Calculated properties

formula & symmetry & case & theory & remark & result \\
\hline
monoclinic ZrO2 & P2_1/c & complex of an O self-interstitial and a Hf-on-Zr substitution, charge +1, spin 1/2, about C1 symmetry, nucleus: Zr with 8 O at 2.07 to 2.58 Å, 2.58 Å from the atom with the most spin & DD-PBE0 on HSE06 geometries & this charge is never the stable one; the isotropic part lacks core polarization & ⁹¹Zr anisotropic hyperfine coupling constant b (A∥ = a + 2b) 0.09 MHz \\
pre-reactive complex for gas-phase ligand exchange between MoHCl3 and BH3 to form MoH2Cl2 and BH2Cl & - & triplet state & PW6B95-D3(BJ)//ωB97X-D3(BJ) & not checked against measurements & 298 K enthalpy referenced to the isolated reactants -122.1 kJ mol⁻¹ \\
formation of neutral [LaF2(OH)(H2O)5] and H⁺ from the [LaF2(H2O)6]⁺ cation in water & - & - & PBE0-D3(BJ)/SMD//B3LYP-D4 with no outer waters and a literature proton hydration energy & the same calculation in ωB97M-V/SMD missed its lab check; the method's mean absolute error on like measurements is 4.1 log units & acid ionization constant (pK_a) at 25 °C 17.1 \\
bare (111)-oriented rhodium surface & - & O atom (bonded to C and Ti) of intact adsorbed Ti(OMe)4, at a coverage of 1.01/nm² & PBEsol ΔSCF on r2SCAN+rVV10 geometries & its lab check passed, but had no case like this & BE(O 1s) relative to the Fermi edge with single-line experimental calibration 530.83 eV \\
La-doped Pbcn HfO2 (12.5 cat.% La) with compensating O vacancies on 3.12% of O sites & - & polar-phase (001) in-plane lattice, ε∥ = -2%, this phase in its lowest-energy epitaxial orientation, single quasirandom Hf28La4O62 supercell & r2SCAN+rVV10 & - & V per cation 35.73 Å^3; mean biaxial stress (tension positive) -3.5 GPa \\
(100) silicon with a 2×1 dimer reconstruction and every dimer atom singly Cl-terminated & - & etch step FNO(g) → F (held as an anion, near the surface but with no covalent bond to it) + NO (near the surface, with no covalent bond to it), with none of the surface's bonds parted, where the NO is held as a cation (the first reaction of FNO near the Si-Si back bond of (*Si)2(*SiCl)SiCl), simulation box with 1.18 nm² in-plane area & transition-state theory on HSE06-D3(BJ)//r2SCAN+rVV10 with a ωB97M-V cluster correction & r2SCAN+rVV10 missed its lab check on barriers; a lower path may exist; another bond may react more easily; the saddle may be that of another motion & log10 of the rate of passage through the TS in s⁻¹ per free site from the gas-phase reactant at 1 Torr and 25 °C 0.7; log10 of the rate of passage through the TS in s⁻¹ per free site from the gas-phase reactant at 1 Torr and 250 °C 1.2; log10 of the rate of passage through the TS in s⁻¹ per free site from the gas-phase reactant at 1 Torr and 600 °C 1.6 \\
sapphire (Al2O3) & - & Be-on-Al substitution, charge +2, spin 3/2, about C3 symmetry, nucleus: O with 1 Be at 1.58 Å and 3 Al at 1.88 to 2.05 Å, 2.76 Å from the atom with the most spin, mean of 3 alike & hybrid DFT (HSE06) & - & p-orbital spin population in the atom's PAW sphere 0.032 electrons \\
gaseous BMeCl & - & name: chloro(methyl)boron & binary-encounter-Bethe (BEB) theory on G0W0 levels//ωB97X-D3(BJ) & not checked against measurements & total electron ionization cross section at 10 eV 0.205 Å²; total electron ionization cross section at 12 eV 0.430 Å²; total electron ionization cross section at 15 eV 1.21 Å²; total electron ionization cross section at 20 eV 3.29 Å²; total electron ionization cross section at 30 eV 6.11 Å²; total electron ionization cross section at 50 eV 8.26 Å² \\
β-Si3N4(0001) with 6.0 NH2 and 6.0 NH per nm² & - & reaction N-H* + Fe(iPr-amd)2 → N-Fe(iPr-amd)* + HiPr-amd (first ligand exchange; iPr-amd = N,N'-diisopropylacetamidinato), 1.50 nm² cell & rev-vdW-DF2//r2SCAN+rVV10 & not checked against measurements & adsorption energy of the reactant before it reacts (negative values mean binding) -0.81 eV; E(separated products) − E(separated reactants) 0.45 eV; E_rxn at the most stable site found (separated products vs. separated reactants) 0.23 eV; product-complex energy relative to the separated reactants (products adsorbed, not yet desorbed) -0.20 eV; ΔE_des of the gaseous product 0.65 eV \\
monoclinic HfO2 & P21/c & Al on Hf's site next to W on Hf's site, charge 0, spin 1/2, about C1 symmetry, nucleus: O with 1 W at 1.93 Å and 2 Hf at 2.16 Å, 1.93 Å from the atom with the most spin & r2SCAN on HSE06 geometries & in a test radical the isotropic part was over 25% off the all-electron value & isotropic part of the ¹⁷O hyperfine tensor -0.87 MHz; uniaxial hyperfine constant b of the oxygen-17 nucleus (A∥ = a + 2b) -5.51 MHz \\
distorted form of the adsorbate-free c-TaN(100) surface & - & surface Ta atom (bonded to 5 N, and to Cl of the adsorbate; 0.6 Å below the adsorbate-free surface's top heavy atom; one of 2 alike) beside intact adsorbed BCl3, at a coverage of 0.65/nm² & r2SCAN+rVV10 & the thin slab distorts; the surface is metastable, as it has a lower form; a bond of the surface opens & length of the shortest tantalum–nitrogen bond 2.21 Å; distance from Ta to its farthest bonded N neighbor 2.29 Å; bond length between surface Ta and adsorbate Cl 2.60 Å \\
4H-SiC & P6_3mc & Co interstitial defect, 4H, Q = +1, 2 unpaired e⁻, carrier–phonon scattering omitted, 1e20 cm⁻³ defects, trace/3 & r2SCAN + T-matrix and Boltzmann transport & this method missed its lab check on dopants that give free carriers; the defect's scattering is probably a little low; leaves out scattering by the defect's spin or reorientation & κL at 200 K 324 W/mK; κL at 400 K 141 W/mK; κL at 600 K 95.6 W/mK \\
the gas-phase dissociative electron attachment e⁻ + BH(tBu)2 → BH(tBu)⁻ + tBu & - & - & r2SCAN-D4//ωB97X-D3(BJ) & not checked against measurements; a ground state's spin is unsure & thermochemical threshold at 0 K 3.49 eV \\
β-Ga2O3 & C2/m & complex of a Si-on-Ga substitution and a Li-on-Ga substitution, charge +1, spin 1, on the Ga site with 4 O at a mean 1.84 Å and the Ga site with 4 O at a mean 1.84 Å, about C1 symmetry, nucleus: Ga with 6 O at 1.93 to 2.07 Å, 2.03 Å from the atom with the most spin & hybrid DFT (HSE06) & the isotropic part lacks core polarization & smallest-magnitude principal value of the ⁶⁹Ga hyperfine tensor -30.8 MHz; intermediate-magnitude principal value of the ⁶⁹Ga hyperfine tensor -31.2 MHz; largest-magnitude principal value of the ⁶⁹Ga hyperfine tensor -32.2 MHz \\
the reaction Hf(CH2)(CH3)Cp2* → Hf(CH3)Cp2* + CH2* on Si-terminated HfSi(210) (axes b < c < a) & - & - & harmonic transition-state theory on r2SCAN+rVV10//rev-vdW-DF2 & the same calculation in rev-vdW-DF2 missed its lab check on barriers & log10 of the forward rate constant in s⁻¹ at 200 °C 3.0; log10 of the forward rate constant in s⁻¹ at 300 °C 4.8; log10 of the forward rate constant in s⁻¹ at 400 °C 6.0; log10 of the reverse rate constant in s⁻¹ at 300 °C, per site at unit coverages 2.9 \\
TiSi2 & Cmcm & Sb on Si's site, the lowest of the inequivalent sites & RPBE on r2SCAN geometries & not checked against measurements & dissolution energy of Sb with elemental bulk Sb and Si as reference states 1.63 eV \\